First-principles data

hexagonal Au2In2Sn (P63/mmc, hexagonal)
functional: DFT (r2SCAN)
formation energy: -0.23 eV/atom

monoclinic BC2N (Cm, monoclinic)
functional: r²SCAN+rVV10
formation energy: -0.60 eV/atom